Computed values

compound & symmetry & method & volume [Å³/atom] \\
\hline
triclinic Cu1 N1 O6 W1 & No. 2 & r2SCAN+rVV10 & 11.9 \\
L21 Ir$_{2}$MnGa & - & r2SCAN meta-GGA & 13.9 \\
orthorhombic Ga2 Ge7 & No. 53 & r2SCAN meta-GGA & 22.3 \\
rhombohedral B1 Be4 Li1 N4 & No. 166 & r2SCAN meta-GGA & 7.6 \\
triclinic As1 O6 Sc3 & No. 2 & r2SCAN+rVV10 & 13.5 \\
monoclinic Co3 Si5 & No. 12 & r2SCAN meta-GGA & 11.9 \\
Co12Pd4N3 & P4/mmm & r2SCAN meta-GGA & 11.1 \\
tetragonal Co1 Ni1 S4 Sn1 & No. 91 & r2SCAN+rVV10 & 17.2 \\
orthorhombic Ag1 Ni1 Sr1 & No. 63 & r2SCAN meta-GGA & 22.9 \\
BaLaMnF7 & P21/c & HSE06 hybrid DFT & 14.9 \\
trigonal Mg2 Ti3 & No. 164 & r2SCAN meta-GGA & 19.0 \\
monoclinic Ag1 Co1 Mo1 Si1 V1 Zn1 & No. 6 & r2SCAN meta-GGA & 14.0 \\